We ran r²SCAN+rVV10 on amorphous Hf92La8 oxide (remark: a learned potential made the glass) and found that its Cahill-Watson-Pohl minimum thermal conductivity at T = 300 K is 0.91 W/(m K), its Cahill-Pohl lower limit to the thermal conductivity at high T is 1.0 W/(m K), its longitudinal sound velocity is 4.76 km s⁻¹ and its transverse speed of sound is 2.49 km s⁻¹.
We ran r²SCAN+rVV10 on amorphous Zr36La26Si26Hf12 oxide (remark: a learned potential made the glass) and found that its Cahill-Watson-Pohl minimum thermal conductivity at T = 300 K is 0.92 W/(m K), its Cahill-Pohl lower limit to the thermal conductivity at high T is 1.0 W/(m K), its longitudinal sound velocity is 5.19 km s⁻¹ and its transverse speed of sound is 2.66 km s⁻¹.
We ran r²SCAN+rVV10 on a-IGTO (In:Sn:Ga = 79:13:8) (remark: a learned potential made the glass) and found that its Cahill-Watson-Pohl minimum thermal conductivity at T = 300 K is 0.91 W/(m K), its Cahill-Pohl lower limit to the thermal conductivity at high T is 1.0 W/(m K), its longitudinal sound velocity is 5.10 km s⁻¹ and its transverse speed of sound is 2.51 km s⁻¹.
We ran r²SCAN+rVV10 on amorphous silicon aluminum barium oxide (Si$_{0.49}$Al$_{0.26}$Ba$_{0.25}$O$_{1.62}$) (remark: a learned potential made the glass) and found that its Cahill-Watson-Pohl minimum thermal conductivity at T = 300 K is 0.86 W/(m K), its Cahill-Pohl lower limit to the thermal conductivity at high T is 0.95 W/(m K), its longitudinal sound velocity is 4.84 km s⁻¹ and its transverse speed of sound is 2.74 km s⁻¹.
When amorphous zirconium tantalum hafnium oxide (Zr$_{0.54}$Ta$_{0.27}$Hf$_{0.19}$O$_{2.135}$) is calculated with r²SCAN+rVV10 (remark: a learned potential made the glass), the Cahill-Watson-Pohl minimum thermal conductivity at T = 300 K is 0.97 W/(m K), the Cahill-Pohl lower limit to the thermal conductivity at high T is 1.1 W/(m K), the longitudinal sound velocity is 5.15 km s⁻¹ and the transverse speed of sound is 2.68 km s⁻¹.
When a-Ta-W-O (cation ratio Ta:W = 84:16) is calculated with r²SCAN+rVV10 (remark: a learned potential made the glass), the Cahill-Watson-Pohl minimum thermal conductivity at T = 300 K is 0.68 W/(m K), the Cahill-Pohl lower limit to the thermal conductivity at high T is 0.71 W/(m K), the longitudinal sound velocity is 3.71 km s⁻¹ and the transverse speed of sound is 2.05 km s⁻¹.
We ran r²SCAN+rVV10 on amorphous Si44B37P19 oxide (remark: a learned potential made the glass) and found that its Cahill-Watson-Pohl minimum thermal conductivity at T = 300 K is 0.94 W/(m K), its Cahill-Pohl lower limit to the thermal conductivity at high T is 1.0 W/(m K), its longitudinal sound velocity is 4.98 km s⁻¹ and its transverse speed of sound is 3.00 km s⁻¹.
When a-Si$_{0.892}$N$_{0.108}$:H (7 at.% H, ρ = 2.191 g/cm³) is calculated with r²SCAN+rVV10 (remark: a learned potential made the glass), the Cahill-Watson-Pohl minimum thermal conductivity at T = 300 K is 1.1 W/(m K), the Cahill-Pohl lower limit to the thermal conductivity at high T is 1.3 W/(m K), the longitudinal sound velocity is 7.32 km s⁻¹ and the transverse speed of sound is 4.40 km s⁻¹.